DFT results

Compound, Space group, Case, Theory, Remark, Result
orthorhombic BeCdSeTe, "Pmm2, #25", -, r2SCAN meta-GGA, -, longest Te bond length in the first coordination shell 2.467 Å
orthorhombic Rb2TaNbS6, "Imm2, #44", -, HSE06 hybrid DFT, "doubtful: the cells may differ in a second way, such as a distortion that only some of them made, so their differences needn't come from the stated change", calculated bandgap 2.28 eV
AlB2N3, I-4m2, "+2.25% biaxial strain in the (110) plane, other dimensions held", HSE06 hybrid DFT, -, calculated bandgap 4.36 eV
monoclinic Zn3PdAg, "C2/c, #15", P = 7.5 GPa, r²SCAN+D3(BJ)+SOC, -, electronic density of states near the Fermi level (within about 0.2 eV) 0.255 states/eV per atom